Q: What does DFT-r2SCAN give for HoNiC2 (Amm2)?
A: The width of hyperbolic range is 0.70 eV and the mean interband ε2 from 800 to 2500 nm is 6.2.

Q: What does DFT-r2SCAN give for La4AgGa3 (#123)?
A: The width of hyperbolic range is 0.00 eV and the mean interband ε2 from 800 to 2500 nm is 41.

Q: What does DFT-r2SCAN give for ScPd6Zn5 (#65)?
A: The width of hyperbolic range is 0.00 eV and the mean interband ε2 from 800 to 2500 nm is 29.

Q: What does DFT-r2SCAN give for Sr2PdGa5 (#63)?
A: The width of hyperbolic range is 0.00 eV and the mean interband ε2 from 800 to 2500 nm is 48.

Q: What does DFT-r2SCAN give for MgHfIr2 (#123)?
A: The width of hyperbolic range is 0.00 eV and the mean interband ε2 from 800 to 2500 nm is 40.

Task: estimate the DFT-r2SCAN result for Pt2ZnIn (#139).
Answer: width of hyperbolic range 0.00 eV and mean interband ε2 from 800 to 2500 nm 12

Task: estimate the DFT-r2SCAN result for CaAg2Au2 (#139).
Answer: width of hyperbolic range 0.00 eV and mean interband ε2 from 800 to 2500 nm 12

Q: What does r²SCAN+rVV10 give for C18H8N5S2 (#11)?
A: The width of hyperbolic range is 0.31 eV and the mean interband ε2 from 800 to 2500 nm is 2.4.

Task: estimate the DFT-r2SCAN result for Sr4Mg3Rh2 (#12).
Answer: width of hyperbolic range 0.00 eV and mean interband ε2 from 800 to 2500 nm 29

Q: What does DFT-r2SCAN give for Hf4InC2Bi (#187)?
A: The width of hyperbolic range is 0.00 eV and the mean interband ε2 from 800 to 2500 nm is 34.

Task: estimate the DFT-r2SCAN result for La5RuAg2 (Pbam).
Answer: width of hyperbolic range 0.00 eV and mean interband ε2 from 800 to 2500 nm 43

Task: estimate the DFT-r2SCAN result for Pd6AuIn5 (#71).
Answer: width of hyperbolic range 0.00 eV and mean interband ε2 from 800 to 2500 nm 8.6

Task: estimate the DFT-r2SCAN result for Ti4ZnSbN2 (#187).
Answer: width of hyperbolic range 0.00 eV and mean interband ε2 from 800 to 2500 nm 44

Q: What does DFT-r2SCAN give for V4Mo3Pd (P4/mmm)?
A: The width of hyperbolic range is 0.00 eV and the mean interband ε2 from 800 to 2500 nm is 82.

Q: What does DFT-r2SCAN give for La2Cu3In (#69)?
A: The width of hyperbolic range is 0.00 eV and the mean interband ε2 from 800 to 2500 nm is 43.

Q: What does DFT-r2SCAN give for Ni5GeB (#123)?
A: The width of hyperbolic range is 0.00 eV and the mean interband ε2 from 800 to 2500 nm is 45.

Q: What does DFT-r2SCAN give for CaRh2Cu4 (#139)?
A: The width of hyperbolic range is 0.00 eV and the mean interband ε2 from 800 to 2500 nm is 37.

Task: estimate the DFT-r2SCAN result for PtInGe (#129).
Answer: width of hyperbolic range 0.00 eV and mean interband ε2 from 800 to 2500 nm 46

Q: What does DFT-r2SCAN give for Ba2Pt4CuGa3 (P-4m2)?
A: The width of hyperbolic range is 0.00 eV and the mean interband ε2 from 800 to 2500 nm is 34.

Task: estimate the DFT-r2SCAN result for Sc2Zn2Ga (#65).
Answer: width of hyperbolic range 0.00 eV and mean interband ε2 from 800 to 2500 nm 28

Task: estimate the DFT-r2SCAN result for Mg3AuZn2 (#123).
Answer: width of hyperbolic range 0.00 eV and mean interband ε2 from 800 to 2500 nm 63

Task: estimate the DFT-r2SCAN result for CaCu (#62).
Answer: width of hyperbolic range 0.00 eV and mean interband ε2 from 800 to 2500 nm 35

Q: What does DFT-r2SCAN give for YScMg (Cmcm)?
A: The width of hyperbolic range is 0.00 eV and the mean interband ε2 from 800 to 2500 nm is 31.

Task: estimate the DFT-r2SCAN result for Mg4IrAu3 (#123).
Answer: width of hyperbolic range 0.00 eV and mean interband ε2 from 800 to 2500 nm 48